Zn₂AlNO₂ (space group Cmc2₁, No. 36), Cu substitutional on Zn, substitution level 1/12 by r2SCAN+D3(BJ)-ATM -> net spin moment of the cell 1 μB, largest spin moment on one atom 0.583 μB
CsRhSe₂ (space group P3̄m1, No. 164), neutral native Rh interstitial, simulation box of 36 atoms by vdW-DF-cx -> net spin moment of the cell 0.998 μB, largest spin moment on one atom 0.374 μB
purpurite (MnPO₄), Ti substitutional on Mn, dopant: Ti, 25% by TASK (remark: not the ground state) -> net spin moment of the cell 13 μB, largest spin moment on one atom 4.471 μB
FeOBr (space group P2/c), neutral O interstitial, 24-atom cell by SOGGA11 -> net spin moment of the cell 0.000 μB, largest spin moment on one atom 3.646 μB
Mg7ZnO8 (space group P4/mmm), neutral Mg vacancy (site 4 of 4), 32-atom cell by MN15 (remark: doubtful) -> net spin moment of the cell 0.250 μB, largest spin moment on one atom 0.065 μB
Pb₅SnS₃Se₃ (space group P3m1, No. 156), Sb substitutional on S (site 1 of 3), substitution level 1/9 by HSE06 hybrid DFT (remark: doubtful) -> net spin moment of the cell 1 μB
Ca2CoSi2O7 (space group P-421m), Y substituting for Ca, 1 in 8 by r2SCAN+rVV10 -> net spin moment of the cell 11 μB, largest spin moment on one atom 2.361 μB
GaAl6P2As5 (space group R3m), Sn substituting for Al (site 6 of 6), 1 in 18 by mBEEF (remark: doubtful) -> net spin moment of the cell 0.250 μB, largest spin moment on one atom 0.051 μB